Calculated properties

Zr2AlN MAX phase (-2% (0001) biaxial strain) was studied in PET-MAD-S 1.6 (machine-learned potential), where its mean atomic volume equals 16.0 Å3/atom. HfMoO5 (No. 6) (-0.75% (001) biaxial strain) was studied in DFT (PBEsol), where its calculated Eg (direct) equals 0.932 eV. CdCl2 (No. 166) was studied in PBE+D3(BJ), where its density ρ equals 4.057 g/cm³, its avg. NN distance rNN equals 2.655 Å, its length of lattice vector a equals 3.858 Å and its mean Cd-site bond distance (CN = 6) equals 2.655 Å. Experimentally, it has a density of 4.047 g/cm³ (298 K, specific gravity) and a = 3.86, c = 17.5 Å (C19). Within DFT (PBEsol), YFe5 (No. 191) (-2% (0001) biaxial strain) is found to have a density of states within about 0.2 eV of the Fermi energy of 0.868 states/eV per atom, a DOS spin polarization near EF of 4.17 %, a maximum spin magnetic moment on a single atom of 1.905 μ_B, a ΔE vs. the undeformed cell of 9.918 meV atom⁻¹ and a mean in-plane normal stress in the tension-positive convention of -6.156 GPa.